Computed values

1. alpha-NaS (space group P-62m), -1% biaxial strain in the (0001) plane: PET-OMAD-S+D3(BJ) (machine-learned potential) energy relative to the unstrained cell 1.010 meV/atom, mean in-plane stress, positive in tension -0.786 GPa